Calculations on Ga2PSb in P-4m2, #115 (+1.5% (001) biaxial strain) with PBE+D4 yield a ΔE vs. the undeformed cell of 3.468 meV/atom and an average of the two in-plane principal stresses (tension taken as positive) of 1.467 GPa.

Calculations on Ti2LaKO6 in Amm2, #38 (uniaxial [001] strain of +2%, laterally clamped) with MACE-MPA-0+D3(BJ) (machine-learned potential) (remark: doubtful) yield a ΔE vs. the undeformed cell of 3.740 meV/atom and a uniaxial stress (tension positive) of 4.555 GPa.

Calculations on TiO2 in Fd-3m, #227 (-2.25% (110) biaxial strain) with Buckingham (force field) yield a ΔE vs. the undeformed cell of 5.309 meV/atom and an average of the two in-plane principal stresses (tension taken as positive) of -1.432 GPa.

Calculations on ZnGeAs2 in R3m (+1.8% shear strain between [1-100] and [0001]) with DFT (PBEsol) yield a ΔE vs. the undeformed cell of 0.639 meV/atom and a shear component of the stress tensor of 0.511 GPa.

Calculations on diamond (C) (-2% (001) biaxial strain) with r2SCAN meta-GGA yield a ΔE vs. the undeformed cell of 18.09 meV/atom and an average of the two in-plane principal stresses (tension taken as positive) of -25.95 GPa.

Calculations on SiO2 in Cc, #9 (uniaxial strain ∥ [010]: -3.6%) with BKS (force field) (remark: doubtful: it relaxed to a cell whose proportions differ from the given one's by over 8%) yield a ΔE vs. the undeformed cell of 3.502 meV/atom and a uniaxial stress (tension positive) of -2.060 GPa.

Calculations on CuNaO in I4/mmm, #139 (-4.5% (100) biaxial strain) with SevenNet-l3i5 (machine-learned potential) yield a ΔE vs. the undeformed cell of 15.15 meV/atom and an average of the two in-plane principal stresses (tension taken as positive) of -3.700 GPa.

Calculations on chalcopyrite MgSiN2 (-2.4% (001) biaxial strain) with CHGNet 0.3.0 (machine-learned potential) yield a ΔE vs. the undeformed cell of 6.004 meV/atom and an average of the two in-plane principal stresses (tension taken as positive) of -3.728 GPa.

With SevenNet-0 (machine-learned potential), we obtain for Ni9Fe2Mn in P-3m1, #164 (+0.75% (0001) biaxial strain) a ΔE vs. the undeformed cell of 1.226 meV/atom and an average of the two in-plane principal stresses (tension taken as positive) of 2.293 GPa.

Calculations on Cs2KInI6 in Fm-3m (-2.4% biaxial strain in the (001) plane) with r2SCAN meta-GGA yield a ΔE vs. the undeformed cell of 6.112 meV/atom and an average of the two in-plane principal stresses (tension taken as positive) of -0.865 GPa.

With DFT-LDA, we obtain for CdGe2SiTe5 in P3m1, #156 (-0.8% (0001) biaxial strain) (remark: doubtful) a ΔE vs. the undeformed cell of 0.501 meV/atom.

Calculations on AgSrSF in P4/nmm, #129 (uniaxial strain ∥ [001]: -1.2%) with DFT (PBEsol) yield a ΔE vs. the undeformed cell of 0.510 meV/atom and a uniaxial stress (tension positive) of -0.632 GPa.

Calculations on MgKAs in P4/nmm, #129 (-3% (100) biaxial strain) with PW91 yield a ΔE vs. the undeformed cell of 10.38 meV/atom and an average of the two in-plane principal stresses (tension taken as positive) of -2.211 GPa.

With PBEsol+D3, we obtain for cubic perovskite PbGeO3 (uniaxial strain ∥ [001]: -2%) a ΔE vs. the undeformed cell of 3.594 meV/atom and a uniaxial stress (tension positive) of -5.178 GPa.

With DFT (PBEsol), we obtain for cubic Si3N4 (+1.2% (001) biaxial strain) a ΔE vs. the undeformed cell of 4.132 meV/atom and an average of the two in-plane principal stresses (tension taken as positive) of 6.720 GPa.

With Stillinger-Weber (force field), we obtain for zinc-blende CdS (uniaxial strain ∥ [111]: -0.75%) a ΔE vs. the undeformed cell of 0.488 meV/atom and a uniaxial stress (tension positive) of -0.839 GPa.

With DFT (PBEsol), we obtain for HgK2O2 in I4/mmm, #139 (uniaxial strain ∥ [110]: +0.5%) a ΔE vs. the undeformed cell of 0.023 meV/atom and a uniaxial stress (tension positive) of 0.226 GPa.

Calculations on Al2GaInSc8N12 in P-1, #2 (-1.5% (001) biaxial strain) with DFT (PBE) yield a ΔE vs. the undeformed cell of 7.680 meV/atom and an average of the two in-plane principal stresses (tension taken as positive) of -7.656 GPa.

With PET-OMat-S (machine-learned potential), we obtain for CeRhCd2In3 in P-4m2 (+2% biaxial strain in the (100) plane) a ΔE vs. the undeformed cell of 6.741 meV/atom and an average of the two in-plane principal stresses (tension taken as positive) of 2.100 GPa.

With WC, we obtain for GaInAsP in Cm, #8 (-2% (010) biaxial strain) a ΔE vs. the undeformed cell of 8.290 meV/atom and an average of the two in-plane principal stresses (tension taken as positive) of -2.757 GPa.

Calculations on SnGaZr6 in P-6m2, #187 (-2% (0001) biaxial strain) with DFT (PBE) yield a ΔE vs. the undeformed cell of 12.44 meV/atom and an average of the two in-plane principal stresses (tension taken as positive) of -4.481 GPa.

With DFT (PBEsol), we obtain for K2NiF4-type Ca2SiO4 in I4/mmm (-1% biaxial strain in the (110) plane) a ΔE vs. the undeformed cell of 2.950 meV/atom and an average of the two in-plane principal stresses (tension taken as positive) of -4.150 GPa.

With DFT (PBEsol), we obtain for CdZnGa4O8 in F-43m (+3% uniaxial strain along [001]) a ΔE vs. the undeformed cell of 3.044 meV/atom and a uniaxial stress (tension positive) of 3.381 GPa.

With PW91, we obtain for AlBN2 in P3m1, #156 ((0001) in-plane biaxial strain of -3.6%, no out-of-plane cell relaxation) (remark: doubtful: it includes the strain energy of another functional's geometry) a ΔE vs. the undeformed cell of 41.66 meV/atom.